wurtzite zinc(II) oxide, N substitutional on O (N_O), direction-averaged, q = -1, n_def = 1e20 cm⁻³, carrier-phonon scattering not included by HSE06 (partly with r²SCAN force constants) + T-matrix and Boltzmann transport (remark: the same calculation in r2SCAN missed its lab check on dopants that give free carriers; the defect's scattering is probably a little low) → reduction of the lattice thermal conductivity at 300 K 5.7 %, added thermal resistivity at 300 K 1.1 m K/kW
bare platinum(111), tricarbonyl(trimethylenemethane)ruthenium adsorbed on a full inhibitor layer of acetylacetone (enol) (bound by Hacac → C5H7O2* + ½ H2; 2.4 per nm²), 1.67 nm² slab cell, gas phase at 10 Pa by transition-state theory on rev-vdW-DF2//r²SCAN+rVV10 (remark: not checked against measurements; with estimated vibrations) → log10 of the equilibrium fractional coverage by the intact molecule, ignoring reactions (250 °C) -9.0
gaseous [AlBr3]2, name: aluminium tribromide dimer by binary-encounter-Bethe (BEB) theory on Hartree-Fock orbitals with an ωB97M-V threshold (remark: not checked against measurements) → total electron-impact ionization cross section at 100 eV 25.0 Å², total electron-impact ionization cross section at 200 eV 18.7 Å², total electron-impact ionization cross section at 500 eV 10.4 Å², total electron-impact ionization cross section at 1000 eV 6.19 Å²
non-crystalline In–Ga–Zn oxide with [In]:[Ga]:[Zn] = 4:1:1, 10 non-hydroxyl O atoms (those within 4 Å of the defect) at interstitial H (charge +1; as a hydroxyl; nearest metals Zn at 2.3 Å, In at 2.6 Å, Ga at 2.7 Å, In at 2.7 Å and In at 2.9 Å) by DFT (r2SCAN) (remark: not checked against measurements; a learned potential made the glass; includes a lasting rearrangement of the glass; without the cell's charged background, about 0.2 eV higher per unit of positive charge) → mean initial-state O 1s binding-energy shift (relative to the same atoms without the defect) 0.27 eV